Calculated properties

We ran r2SCAN on tetragonal intermetallic WPd₆Ga [P4/mmm] and found that its length of lattice vector a is 3.890 Å, its c-axis lattice parameter is 7.837 Å, its mass per unit volume is 12.49 g/cm³, its average nearest-neighbor distance ⟨d_NN⟩ is 2.735 Å and its mean separation ⟨d⟩ between gallium and its 12 closest neighbors is 2.778 Å.

When orthorhombic ordered In₀.₅Ga₀.₅Sb [Pmn2₁] is calculated with r2SCAN, the length of lattice vector a is 4.483 Å, the unit cell dimension b is 18.01 Å and the c-axis lattice parameter is 6.318 Å.

When Co substituting for Fe in rhombohedral BiFeO3 [R3c] (1 in 6) is calculated with r2SCAN, the length of lattice vector a is 5.564 Å, the c-axis lattice parameter is 13.80 Å, the average bond length at the dopant site (6 nearest neighbors) is 2.029 Å and the relative variation of the volume per atom is -0.582 %.

When Ba3Zr2TaO9 [P-3m1] is calculated with r2SCAN, the length of lattice vector a is 5.894 Å and the c-axis lattice parameter is 7.219 Å.

We ran r2SCAN on Cd on the Na site (Cd_Na) in tetragonal cesium sodium lithium telluride Cs₂NaLiTe₂ [P4̄m2] (substitution level 1/4) and found that its length of lattice vector a is 5.238 Å, its c-axis lattice parameter is 8.415 Å, its average bond length at the dopant site (4 nearest neighbors) is 3.063 Å and its relative variation of the volume per atom is 0.292 %.

We ran r2SCAN on monoclinic intermetallic TiAl₆ [C2/m] and found that its length of lattice vector a is 9.563 Å, its unit cell dimension b is 2.837 Å and its c-axis lattice parameter is 8.428 Å.

When Ag on the Ni site (Ag_Ni) (site 3 of 5) in tetragonal nickel zinc antimonide Ni₁₂ZnSb₃ [P4/mmm] (with 4.17% silver) is calculated with r2SCAN, the length of lattice vector a is 3.738 Å, the c-axis lattice parameter is 14.22 Å, the average bond length at the dopant site (12 nearest neighbors) is 2.668 Å and the relative variation of the volume per atom is 2.158 %.

We ran r2SCAN on NiAs-type AlAs [P6₃/mmc] and found that its length of lattice vector a is 3.757 Å and its c-axis lattice parameter is 5.915 Å.

We ran r2SCAN on In substituting for Ti (next to 9 Pd and 5 Ti) in Ti3Pd5 [P4/mmm] (16.7% In) and found that its length of lattice vector a is 3.275 Å, its c-axis lattice parameter is 11.60 Å, its average bond length at the dopant site (14 nearest neighbors) is 2.943 Å and its relative variation of the volume per atom is 1.281 %.

When trigonal tantalum tungsten nitride TaWN [P31m] is calculated with r2SCAN, the length of lattice vector a is 5.202 Å and the c-axis lattice parameter is 4.910 Å.

When As on the Te site (As_Te) (site 2 of 4) in triclinic Cd₇Se₃Te₄ [P1] (substitution level 1/8) is calculated with r2SCAN, the length of lattice vector a is 4.435 Å, the unit cell dimension b is 7.756 Å, the c-axis lattice parameter is 13.58 Å, the average bond length at the dopant site (4 nearest neighbors) is 2.600 Å and the relative variation of the volume per atom is -1.746 %.

When YbOCl [C2/m] is calculated with rev-vdW-DF2, the length of lattice vector a is 6.403 Å, the unit cell dimension b is 3.697 Å, the c-axis lattice parameter is 9.455 Å, the mass per unit volume is 6.839 g/cm³, the average nearest-neighbor distance ⟨d_NN⟩ is 2.385 Å and the mean separation ⟨d⟩ between ytterbium and its 4 closest neighbors is 2.214 Å.

We ran r2SCAN on cubic intermetallic NbIrCu₄ [F4̄3m] and found that its length of lattice vector a is 6.717 Å.

When gamma-Na₂MoO₄ is calculated with r2SCAN, the length of lattice vector a is 6.388 Å, the unit cell dimension b is 10.33 Å and the c-axis lattice parameter is 12.66 Å.

When tetragonal intermetallic Ba₂Mg₄Sn₃Bi [P4̄m2] is calculated with r2SCAN, the length of lattice vector a is 5.012 Å and the c-axis lattice parameter is 11.94 Å.

When Mn on the Ti site (Mn_Ti) in tetragonal intermetallic TiNi₂Al₃ [P4/mmm] (substitution level 1/4) is calculated with PBEsol, the length of lattice vector a is 2.842 Å, the c-axis lattice parameter is 9.550 Å, the average bond length at the dopant site (12 nearest neighbors) is 2.773 Å and the relative variation of the volume per atom is -1.479 %.

We ran PBEsol on P on the N site (P_N) in ε-Co₃N (substitution level 1/6) and found that its length of lattice vector a is 4.528 Å, its c-axis lattice parameter is 4.345 Å, its average bond length at the dopant site (6 nearest neighbors) is 2.078 Å and its relative variation of the volume per atom is 4.567 %.

When Mn on the Co site (Mn_Co) (12-fold site) in triclinic cobalt aluminum silicide Co₄Al₅Si [P1̄] (substitution level 1/12) is calculated with r2SCAN, the length of lattice vector a is 3.998 Å, the unit cell dimension b is 5.489 Å, the c-axis lattice parameter is 6.346 Å, the average bond length at the dopant site (12 nearest neighbors) is 2.598 Å and the relative variation of the volume per atom is 1.712 %.

When In on the Ge site (In_Ge) in tetragonal K₂CdGeO₄ [I4̄] (substitution level 1/4) is calculated with r2SCAN, the length of lattice vector a is 5.993 Å, the c-axis lattice parameter is 7.524 Å, the average bond length at the dopant site (4 nearest neighbors) is 2.028 Å and the relative variation of the volume per atom is 1.929 %.

When Zn substituting for Pd in MnP-type PdSi [Pnma] (1 in 16) is calculated with r2SCAN, the length of lattice vector a is 5.584 Å, the unit cell dimension b is 3.446 Å, the c-axis lattice parameter is 6.150 Å, the average bond length at the dopant site (10 nearest neighbors) is 2.671 Å and the relative variation of the volume per atom is 0.236 %.

When Ge on the Ga site (Ge_Ga) in monoclinic zirconium gallium carbide Zr₅Ga₂C₃ [C2/m] (substitution level 1/6) is calculated with r2SCAN, the length of lattice vector a is 5.789 Å, the unit cell dimension b is 3.342 Å, the c-axis lattice parameter is 16.82 Å, the average bond length at the dopant site (12 nearest neighbors) is 3.146 Å and the relative variation of the volume per atom is -0.476 %.

We ran r2SCAN on W on the Nb site (W_Nb) in orthorhombic intermetallic NbAu [Cmme] (substitution level 1/16) and found that its length of lattice vector a is 3.637 Å, its unit cell dimension b is 4.336 Å, its c-axis lattice parameter is 8.921 Å, its average bond length at the dopant site (12 nearest neighbors) is 2.914 Å and its relative variation of the volume per atom is -0.427 %.

We ran r2SCAN+rVV10 on Ti on the Se site (Ti_Se) in beta-InSe (substitution level 1/16) and found that its length of lattice vector a is 4.022 Å, its c-axis lattice parameter is 16.30 Å, its average bond length at the dopant site (3 nearest neighbors) is 2.747 Å and its relative variation of the volume per atom is -3.901 %.

When rhombohedral yttrium scandium gallium nitride Y₆ScGaN₈ [R3̄m] is calculated with r2SCAN, the length of lattice vector a is 3.389 Å and the c-axis lattice parameter is 65.48 Å.